Calculated properties

According to DD-r²SCANH, ordered In0.5Ga0.5P in P3m1 (under 1 GPa pressure) has a calculated band gap of 1.55 eV. Experimentally, In0.5Ga0.5P (alloy, F-43m) at ambient pressure has a band gap of 1.9 eV (298 K, direct, random alloy (disordered Ga/In)). According to CAM-B3LYP, In2Ga2PAs3 in P3m1 (+1.2% uniaxial strain along [0001]) has a calculated band gap of 2.65 eV. According to GW (G0W0@r²SCAN), In2AlAs3 (indium aluminum arsenide) in P63mc has a calculated band gap of 1.07 eV. At the DFT-HSE06 level, SrCr2C2 (strontium chromium carbide) in I4/mmm (-1% biaxial strain parallel to (001)) shows a calculated band gap of 0.00 eV. According to DFT-HSE06, KAuC2 (potassium gold carbide) in P42/mmc has a calculated band gap of 3.10 eV. According to DFT-HSE06, MgGe3O4 in I4mm has a calculated band gap of 2.57 eV. At the DFT-HSE06 level, ZnGa2SnN4 (zinc gallium tin nitride) in Pmm2 shows a calculated band gap of 1.10 eV. According to DFT-HSE06, NaRb2TlF6 in R-3 (-2.25% biaxial strain in the (0001) plane) has a calculated band gap of 5.73 eV. According to DFT-HSE06, Y2S2Se in Immm has a calculated band gap of 2.79 eV. According to DFT-HSE06, the Y-Pd-Zn compound Y3Pd2Zn in P4/mmm has a calculated band gap of 0.00 eV. According to HSE06+D3(BJ), Tl3GaO4Cl4 in Fmm2 has a calculated band gap of 2.30 eV. At the DFT (LDA) level, Au2Ga2SeS3 in Cm shows a calculated band gap of 1.43 eV. At the RS-DDH level, Sr6S5Se in C2/m shows a calculated band gap of 3.95 eV. According to HISS+SOC, the Pt-Ni-Ir-Al compound PtNiIrAl3 in P4mm has a calculated band gap of 0.00 eV. At the DFT-HSE06 level, 4H-SiC (+1% (10-10) biaxial strain, out-of-plane dimension fixed) shows a calculated band gap of 3.05 eV. In experiments on unstrained SiC (4H, P63mc), the band gap is 3.26 eV (300 K). According to M06-SX, MgCd2WO6 (magnesium cadmium tungsten oxide) in R3 has a calculated band gap of 4.58 eV. According to DFT-PBEsol, the Hf-Ti-In compound Hf3Ti2In in Cmmm has a calculated band gap of 0.00 eV. At the DFT-HSE06 level, VAsP in C2/m shows a calculated band gap of 0.00 eV. According to GLLB-SC, w-AlN (-1.6% biaxial strain parallel to (11-20)) has a calculated band gap of 6.68 eV. As measured, unstrained AlN (adamantine, P63mc) has a band gap of 6.2 eV (300 K). According to DSH, ordered CaAs0.25P2.75 in P1 (-1% biaxial strain parallel to (100)) has a calculated band gap of 1.92 eV. At the optB88-vdW level, TiTaSi in P4/nmm shows a calculated band gap of 0.00 eV. At the HSEsol level, the W-Ir compound WIr7 in Fm-3m shows a calculated band gap of 0.00 eV. At the TM level, Sc2HfAu2 in P-3m1 shows a calculated band gap of 0.00 eV. According to DD-r²SCANH, KNbSe2 (potassium niobium selenide) in P63/mmc has a calculated band gap of 1.23 eV.